Calculated properties

Ga3AlN3As (Pm) by r2SCAN → theoretical band gap 0.00 eV
BaTiAs2O8 (P-3) by optB88-vdW → theoretical band gap 2.84 eV
ordered Ba0.5Ca1.5Ag2SeTeF2 (I4mm) by optB88-vdW → theoretical band gap 1.08 eV
Cu4Co4Ru (I4/mmm) by PBEsol+DMFT → theoretical band gap 0.00 eV
RhGaO4 (I41md), (110) surface, 11.2 Å film by OFR2 → theoretical band gap 0.00 eV
AlBN2 (Pc) by HISS → theoretical band gap 4.63 eV
scandium(III) selenide(001) (Fddd), 5.7 Å film by r2SCAN → theoretical band gap 1.52 eV; vs observed: bulk Sc2Se3 (Fddd): band gap = 2.13 eV
TaNiP (Pnma), (100) surface, 12.1 Å film by HISS → theoretical band gap 0.00 eV
Cu2PtSc4Mg(10-10) (R-3m), 4.0 Å film by HISS → theoretical band gap 0.00 eV
Ru4RhAl5, (110) film, about 9 Å thick ({310} on the underlying cubic axes), with In for the outermost Al by HSE12s+SOC → theoretical band gap 0.00 eV
SnCdPb3Te5 (Cm) by HISS → theoretical band gap 0.77 eV
ordered SnTe1.5S0.5 (Fmm2) by HSE06+D3(BJ) → theoretical band gap 0.57 eV